Simulation summary

NbPtSn (space group F-43m) by DFT-PBE → ΔHf -0.33 eV per atom
ordered Cs₀.₂₅Rb₀.₇₅Cl (space group R3̄m) by r2SCAN+rVV10 → ΔHf -2.29 eV per atom
PrNiGe (praseodymium nickel germanide) (space group I4₁md) by DFT-PBE → ΔHf -0.70 eV per atom
Fe4Co5Ge3 (space group P3m1) by DFT-r2SCAN → ΔHf -0.18 eV per atom
Na₂(N₃)F (space group R3̄m) by DFT-r2SCAN → ΔHf -1.05 eV per atom
alpha-cadmium orthotellurate by DFT-PBE → ΔHf -1.07 eV per atom
intermetallic RhBe₂ (space group P6̄2m) by DFT-r2SCAN → ΔHf -0.30 eV per atom
KZn₂Si₂ (potassium zinc silicide) (space group I4/mmm) by DFT-PBE → ΔHf 0.00 eV per atom
CoO(OH) (cobalt oxide hydroxide) (space group Pca2₁) by DFT-r2SCAN → ΔHf -1.23 eV per atom
Si₇O₅(BO₃)₆ (space group P1) by DFT-r2SCAN → ΔHf -2.79 eV per atom
Mn₈Ni₆Si₃ (manganese nickel silicide) (space group Pm3̄m) by DFT-r2SCAN → ΔHf 0.11 eV per atom
Hg₃CrSe₂F₆ (space group P3̄m1) by r2SCAN+rVV10 → ΔHf -1.70 eV per atom